Calculated properties

At the r2SCAN level, a Fe interstitial defect (Fe(i)) in monoclinic Ga2O3 (remark: a lower state may be missing) shows a local moment on the Fe atom (charge +4, in its PAW sphere) of 1.83 μB, a local moment on the Fe atom (charge +3, in its PAW sphere) of 4.05 μB, a local moment on the Fe atom (charge +2, in its PAW sphere) of 3.48 μB and a local moment on the Fe atom (charge +1, in its PAW sphere) of 2.86 μB.